Simulation summary

At the r²SCAN level, Hf₄MoN₅ (space group I4/m, no. 87) shows a shear elastic modulus of 142 GPa and an elastic modulus of 365 GPa. At the r²SCAN level, La2FeO4 (space group I4/mmm) shows a total magnetic moment per atom of 0.00 Bohr magnetons per atom. At the r²SCAN level, Y₂Be₂O₅ (space group C2/c, no. 15) shows an average volume per atom of 10.2 Å³/atom. According to the study of adsorption in HSE06 (starting from r2SCAN's structures), Na₂Zr₉O₆N₆ (001) (space group C2/m, no. 12) has a CO adsorption energy (HSE06) of -0.26 eV.